gallium aluminum arsenide Ga7AlAs8 [F-43m], interstitial Ta atom, ordered phase of the alloy by DFT (r2SCAN) -> nearest-neighbour Ta–Ga distance, charge state +2 2.66 Å, nearest-neighbour Ta–Ga distance, charge state +1 2.53 Å, nearest-neighbour Ta–Ga distance, charge state 0 2.51 Å